Computed values

compound, space group, theory, result
HfTa2C2, Immm, r2SCAN meta-GGA, compression modulus 229 GPa
O6 Pb2 Sb1 Sc1, R3, revTPSS, formation energy -1.83 eV/atom